Computed values

crystal	space group	theory	second-order elastic constant C11 [GPa]	second-order elastic constant C12 [GPa]	second-order elastic constant C13 [GPa]	second-order elastic constant C22 [GPa]	second-order elastic constant C23 [GPa]	second-order elastic constant C33 [GPa]
Ti3Ni2Si3	Cmcm	r²SCAN	279	156	96.0	241	120	321